First-principles data

## Pt2Mo (space group Immm)
DFT-r2SCAN results
longest Mo bond length in the first coordination shell: 2.797 Å

## MoN (space group Pnma), uniaxially strained by -1.6% along [001]
DFT-r2SCAN results
longest Mo bond length in the first coordination shell: 2.212 Å
average transverse strain: 0.374 %

## V2MoO8 (space group Cmm2), +0.75% uniaxial strain along [100]
DFT-r2SCAN results
longest Mo bond length in the first coordination shell: 1.901 Å
average transverse strain: -0.315 %

## Pt6Co5Mo (space group Immm), at p = 6 GPa
DFT-PBEsol results
longest Mo bond length in the first coordination shell: 2.656 Å
volumetric change: -2.166 %

## Mo3SSe5 (space group Cm), +1.5% biaxial strain in the (001) plane
r2SCAN+D3(BJ) results
longest Mo bond length in the first coordination shell: 2.541 Å
ε_zz (z normal to the (001) plane): -0.473 %

## MoAs2 (space group C2/m), biaxially strained by -2% in the (010) plane
DFT-r2SCAN results
longest Mo bond length in the first coordination shell: 3.379 Å
ε_zz (z normal to the (010) plane): 1.576 %

## WMo2 (space group P-1), at 15 GPa
DFT-r2SCAN results
longest Mo bond length in the first coordination shell: 2.698 Å
volumetric change: -4.586 %

## MoWNbSe6 (space group Cm), biaxially strained by -2% in the (010) plane
r2SCAN+D3(BJ) results
longest Mo bond length in the first coordination shell: 2.531 Å
ε_zz (z normal to the (010) plane): 0.735 %

## Au5Mo (space group P2/m), biaxially strained by +0.8% in the (001) plane
DFT-PBEsol results
longest Mo bond length in the first coordination shell: 2.962 Å
ε_zz (z normal to the (001) plane): -1.284 %

## wolframite-type NiMoO4 (space group P2/c), at 10 GPa
DFT-HSE06 results
longest Mo bond length in the first coordination shell: 2.115 Å
volumetric change: -5.228 %